According to DFT (r2SCAN), a (101) film of Sc3PdGa2 (about 9 Å thick ({310} on the underlying cubic axes)) has an electronic density of states near the Fermi level (within about 0.2 eV) of 0.678 states/eV per atom.
According to DFT (PBEsol), a (110)-oriented Ru2Co2CuAl5 surface in P4/mmm, tetragonal (d_slab = 4.2 Å) has an electronic density of states near the Fermi level (within about 0.2 eV) of 1.194 states/eV per atom, a spin polarization P close to the Fermi level of -41.22 % and a largest on-site spin moment of 0.630 μB.
At the DFT (r2SCAN) level, a (101) surface slab of Mg5Y (approximately 13 Å in thickness, {301}-oriented in the parent tetragonal frame, calcium in place of the outermost magnesium) shows an electronic density of states near the Fermi level (within about 0.2 eV) of 0.777 states/eV per atom.
According to r²SCAN+D3(BJ), a (100)-oriented Sc4CS3 surface in I4/mmm, tetragonal (d_slab = 5.0 Å) has an electronic density of states near the Fermi level (within about 0.2 eV) of 0.430 states/eV per atom.
According to hybrid DFT (HSE06), a (100)-oriented SrMgPdSi2 surface in I-4m2, tetragonal (d_slab = 8.5 Å) (remark: doubtful) has an electronic density of states near the Fermi level (within about 0.2 eV) of 0.337 states/eV per atom.
According to DFT (PBEsol), a (110)-oriented La3ScZn4 surface in P4/mmm, tetragonal (d_slab = 4.9 Å) has an electronic density of states near the Fermi level (within about 0.2 eV) of 1.261 states/eV per atom.
At the DFT (r2SCAN) level, the (010) surface of Mg3PtPd in Cmcm (15.9 Å film) shows an electronic density of states near the Fermi level (within about 0.2 eV) of 0.344 states/eV per atom.
At the DFT (LDA) level, a (110)-oriented RuPt4Pd surface in P4/mmm, tetragonal (d_slab = 7.7 Å) shows an electronic density of states near the Fermi level (within about 0.2 eV) of 1.452 states/eV per atom.
According to HISS, a (100) surface slab of BaCoSi2 (~10 Å thick, indexed on the ordered crystal's axes) has an electronic density of states near the Fermi level (within about 0.2 eV) of 0.368 states/eV per atom.
According to DFT (r2SCAN), a (110) surface slab of TiAuZn2 (≈9 Å thick, Zn → Cd substitution at the outermost Zn sites) has an electronic density of states near the Fermi level (within about 0.2 eV) of 0.519 states/eV per atom.
According to SG4, a (11-20)-oriented NiAgCu4Al2 surface in R3m, rhombohedral (d_slab = 8.3 Å) (remark: doubtful) has an electronic density of states near the Fermi level (within about 0.2 eV) of 0.403 states/eV per atom.
According to r²SCAN+SOC, a (110)-oriented RhPd8 surface in I4/mmm, tetragonal (d_slab = 11.6 Å) has an electronic density of states near the Fermi level (within about 0.2 eV) of 2.031 states/eV per atom.
According to DFT (PBEsol), a (001) surface slab of TiCo (≈8 Å thick, Co → Ir substitution at the outermost Co sites) has an electronic density of states near the Fermi level (within about 0.2 eV) of 0.708 states/eV per atom.
According to DFT (r2SCAN), BaWFeP2 in I-4m2, tetragonal has an electronic density of states near the Fermi level (within about 0.2 eV) of 0.349 states/eV per atom, a spin polarization P close to the Fermi level of -26.06 % and a largest on-site spin moment of 2.367 μB.
At the hybrid DFT (HSE06) level, a (001)-oriented VMo2 surface in C2/m, monoclinic (d_slab = 17.4 Å) shows an electronic density of states near the Fermi level (within about 0.2 eV) of 0.507 states/eV per atom.
At the HISS level, ScAgGa in Immm shows an electronic density of states near the Fermi level (within about 0.2 eV) of 0.380 states/eV per atom.
At the DFT (PBEsol) level, a (100)-oriented TaVSi surface in P4/nmm, tetragonal (d_slab = 12.3 Å) shows an electronic density of states near the Fermi level (within about 0.2 eV) of 0.751 states/eV per atom.
At the HSEsol level, the (100) surface of Y3AsS2 in Immm (5.9 Å film) shows an electronic density of states near the Fermi level (within about 0.2 eV) of 0.276 states/eV per atom.
At the DFT (r2SCAN) level, the (11-20) surface of La2Zr3Zn2 in R3m (7.6 Å film) shows an electronic density of states near the Fermi level (within about 0.2 eV) of 1.105 states/eV per atom.
According to DFT (LDA), a (100)-oriented Rh3Ga surface in I4/mmm, tetragonal (d_slab = 3.8 Å) has an electronic density of states near the Fermi level (within about 0.2 eV) of 1.588 states/eV per atom.
At the HISS level, a (100) surface slab of HfGe2BiO8 (with a thickness of about 10 Å) shows an electronic density of states near the Fermi level (within about 0.2 eV) of 0.157 states/eV per atom.
According to DFT (r2SCAN), a (001) surface slab of TiTa2W8 (~14 Å thick, indexed on the ordered crystal's axes) has an electronic density of states near the Fermi level (within about 0.2 eV) of 0.703 states/eV per atom.
According to r²SCAN+SOC, BaRuP in P4/nmm has an electronic density of states near the Fermi level (within about 0.2 eV) of 0.572 states/eV per atom.
At the r²SCAN+SOC level, Rh4Ni in Immm shows an electronic density of states near the Fermi level (within about 0.2 eV) of 1.422 states/eV per atom.